* Ta3Os (P4/mmm), (1 1 0) surface plane: r2SCAN work function Φ 4.6 eV